MgGa<sub>2</sub>SnO<sub>6</sub> [R3, rhombohedral] / r²SCAN+D3(BJ) (remark: without LO-TO splitting) / top zone-centre optical mode 685 1/cm
CsK<sub>2</sub>InCl<sub>6</sub> [R3, rhombohedral], biaxially strained by +1% in the (0001) plane / SG4 / average ε<sub>∞</sub> 2.485 / zero-frequency electronic refractive index (directional average) 1.577 / signed birefringence (n<sub>ε</sub> − n<sub>ω</sub>) -0.008